Zr in place of one W atom 3.1 Å below the Si-terminated tetragonal WSi2(112) surface was studied in r2SCAN+rVV10 on rescaled rev-vdW-DF2 geometries (remark: the same calculation in rev-vdW-DF2 missed its lab check on pure metals), where its substitution energy of Zr for W relative to bulk Zr and bulk W equals 0.12 eV and its E_seg (vs. equivalent site 5.1 Å deep, negative when this site is preferred) equals -0.46 eV.
Within PBEsol on r2SCAN geometries, Cu-site Si in amorphous Cu50Zr50 (sample mean, one value per site) (remark: not checked against measurements; a learned potential made the glass) is found to have a substitution energy relative to bulk Si and bulk Cu of -1.49 eV.